Computed values

Cs2VF4 in I4/mmm, no. 139, (001)-oriented surface, 14.6 Å thick by DFT (r2SCAN) (remark: not the ground state) => maximum local spin moment 2.409 Bohr magnetons
GdVO3 in Pnma, (100) surface, 8.4 Å film by MACE-MPA-0 (machine-learned potential) (remark: not the ground state) => γ_surf 1.29 J/m2
Co12Cu3Pd in P-6m2, no. 187 by DFT (PBEsol) => density of electronic states g(E) within roughly 0.4 eV on either side of the Fermi level 0.972 states/eV per atom, spin polarisation in the vicinity of the Fermi level -52.22 %, maximum local spin moment 1.562 Bohr magnetons, mixing enthalpy with respect to P-6m2 Co3Cu and P-6m2 Co3Pd -11.58 meV atom⁻¹
Cd2MnSbO6 in C2/m, Hg substituting for Cd, 1 in 8 by r2SCAN+rVV10 (remark: not the ground state) => calculated largest eigenvalue gap in the neighborhood of the Fermi level 0.855 eV, calculated HOMO-LUMO gap 0.855 eV
Mo2S2SeTe in Cm, no. 8 by DFT (LDA) (remark: doubtful: it includes the strain energy of another functional's geometry) => ΔEf -0.78 eV per atom
Hf3SSe3Te2 in P3m1, no. 156, Sb_S defect, 1 out of 4 by HSE06+D3(BJ) => density of electronic states g(E) within roughly 0.4 eV on either side of the Fermi level 0.151 states/eV per atom
Sr2Sc4SO7 in C2/m, no. 12 by HSE06+BSE => refractive index n at 589 nm with electron-hole interaction 2.224
Nb3Rh in Fm-3m, no. 225 by hybrid DFT (HSE06) => density of electronic states g(E) within roughly 0.2 eV on either side of the Fermi level 0.484 states/eV per atom, mean Fermi velocity ⟨vF⟩ 4.166 10⁵ m/s
FeRh4ZnSnPb in I-4m2, no. 119 by DFT (PBEsol) => net magnetic moment μ 0.49 μB/atom
BaW3Se3 in P63/m, no. 176 by DFT (LDA) (remark: doubtful) => density of electronic states g(E) within roughly 0.4 eV on either side of the Fermi level 0.377 states/eV per atom
Ba8Pt2Pd3 in C2/m, no. 12 by DFT (r2SCAN) => a-axis length 15.84 Å, b-axis length 9.191 Å, cell parameter along the c axis 7.932 Å
Cu2ZnCl4 in I-42m, no. 121 by hybrid DFT (HSE06) => calculated minimum vertical band gap 3.136 eV
Fe5Ir4 in I4/mmm, no. 139 by DFT (PBEsol) (remark: not the ground state; doubtful: two programs disagree under PBEsol) => net magnetic moment μ 0.86 μB/atom
HfFe5B2 in Immm, no. 71 by MACE-MPA-0 (machine-learned potential) => B0 191 GPa
KHg2AlS4 in I222, no. 23, (100)-oriented surface, 12.8 Å thick by vdW-DF2 => VBM depth below vacuum 6.28 eV
IrAsTe in P21/c, no. 14, (001)-oriented surface, 12.4 Å thick by DFT (LDA) => calculated minimum vertical band gap 0.252 eV